DFT results

Compound  Symmetry  System  Method  Surface energy [J/m²]
ZnSiN2  P3m1  (11-20) surface, 6.1 Å film  MACE-MPA-0 (machine-learned potential)  1.02